PBE0-D3(BJ) predicts that the gas-phase reaction MgCp(SiH3) → MgCp + SiH3 has a Mg-Si distance to the leaving ligand in the reactant of 2.556 Å, a total Wiberg-Mayer bond order to the leaving ligand of 0.72, a relaxed force constant of the bond that breaks of 101 N/m, a Bader charge on the leaving ligand in the reactant of -0.70 e and an electronic dissociation energy to unrelaxed fragments of 263 kJ/mol.